Simulation summary

crystal; system; functional; remark; result
(10-10) surface of AlN with one NH2 group bound to each outermost aluminum atom and one hydrogen atom to each outermost nitrogen atom; "Al atom (in C2H5Al; bonded to C, and to 3 N of the surface) of the adsorbed product of the step N-H* + N-AlEt2* → (N)2AlEt* + C2H6 (earlier: AlEt3 monomer binds at N-H and loses Et as C2H6), at a coverage of 1.08/nm²"; r2SCAN+rVV10; the product may have lower forms; "d(Al–C) 1.97 Å; shortest Al–N bond length to the surface 1.91 Å; max. Al-N bond length (adsorbate-substrate) 2.03 Å; height z (z = 0 at the top heavy atom of the adsorbate-free surface) 0.0 Å"
bare α-Al2O3 (0001) substrate; "Al atom (in C2H5Al; bonded to C, and to 3 O of the surface) of reacted AlEt3 (split into C2H5Al (on O) and 2 × C2H5 (on Al)), at a coverage of 0.73/nm²"; r2SCAN+rVV10; other products may be lower; "d(Al–C) 1.94 Å; shortest Al–O bond length to the surface 1.81 Å; max. Al-O bond length (adsorbate-substrate) 1.86 Å; height z (z = 0 at the top heavy atom of the adsorbate-free surface) 1.0 Å"
uncovered (111) face of aluminum; Al atom (bonded to 2 C and Cl) of intact adsorbed AlMe2Cl, at a coverage of 0.91/nm²; r2SCAN+rVV10; -; "d(Al–C) 1.97 Å; d(Al–Cl) 2.30 Å; height z (z = 0 at the top heavy atom of the adsorbate-free surface) 2.6 Å"
gaseous chlorodiethylaluminium (AlEt2Cl); Al atom (bonded to 2 C and Cl), isolated molecule; r2SCAN+rVV10; -; "d(Al–C) 1.95 Å; d(Al–Cl) 2.11 Å"
hydroxylated MgO(111) (13.1 bridging OH/nm²); Al atom (bonded to 2 C and Cl, and to O of the surface) of intact adsorbed AlMe2Cl, at a coverage of 1.09/nm²; r2SCAN+rVV10; -; "d(Al–C) 1.98 Å; d(Al–Cl) 2.23 Å; bond length between adsorbate Al and surface O 1.86 Å; height z (z = 0 at the top heavy atom of the adsorbate-free surface) 2.2 Å"
Si(100)-(2×1):Cl with Cl–Si–Si–Cl dimers; "Al atom (in CH3AlCl; bonded to C and Cl, and to Cl of the surface) of reacted AlMe2Cl (split into CH3AlCl2 (with Cl from the slab, with no bond to the surface) and CH3 (on Si)), at a coverage of 0.85/nm²"; r2SCAN+rVV10; other products may be lower; "d(Al–C) 1.93 Å; d(Al–Cl) 2.09 Å; bond length between adsorbate Al and surface Cl 2.10 Å; height z (z = 0 at the top heavy atom of the adsorbate-free surface) 2.7 Å"
gaseous methylaluminium (AlMe); Al atom (bonded to C), isolated molecule; r2SCAN+rVV10; -; d(Al–C) 1.98 Å
uncovered (0001) face of ruthenium; "Al atom (in CH3Al; bonded to C, and to 3 Ru of the surface) of reacted AlMe2Cl (split into CH3Al (on Ru), CH3 (on Ru) and Cl (on Ru)), at a coverage of 0.99/nm²"; r2SCAN+rVV10; other products may be lower; "d(Al–C) 1.95 Å; shortest Al–Ru bond length to the surface 2.51 Å; max. Al-Ru bond length (adsorbate-substrate) 2.61 Å; height z (z = 0 at the top heavy atom of the adsorbate-free surface) 2.0 Å"
surface of dried amorphous SiO2, with exposed Si atoms under strain and 1.4 free OH per square nanometre; "Al atom (in CH3AlCl; bonded to C and Cl, and to O of the surface) of reacted AlMe2Cl (split into CH3AlCl (on O) and CH3 (on Si)), at a coverage of 0.69/nm²"; r2SCAN+rVV10; "one small patch, and a learned potential made the glass; the surface is metastable, as it has a lower form; other products may be lower"; "d(Al–C) 1.93 Å; d(Al–Cl) 2.10 Å; bond length between adsorbate Al and surface O 1.68 Å; height z (z = 0 at the top heavy atom of the adsorbate-free surface) 0.4 Å"